Calculated properties

crystal	case	method	average length of the stretching bonds [Å]
α-cristobalite SiO2(101) with 4.9 single silanols per nm²	band of the Si-O stretch of O bonded to Ru and Si (one mode per cell) at the reacting site before the step O-Ru(C5H5)(CO)2* + H2O → O-Ru(OH)(CO)2* + CpH (earlier: RuCpEt(CO)2 binds at O-H and loses Et as C2H6), 1.6 nm² cell	DFT (PBEsol)	1.615